Calculated properties

| Formula | Method | Interface energy [J/m²] |
|---|---|---|
| Zr3Au/GaN(0001) interface | r2SCAN | -0.26 |